When LaScSbTe [R3m] is calculated with DFT-PBEsol, the V/N is 28.6 Å3/atom.
When CsRbNa2Ti2O6 [Amm2, #38] is calculated with DFT-r2SCAN, the V/N is 15.3 Å3/atom.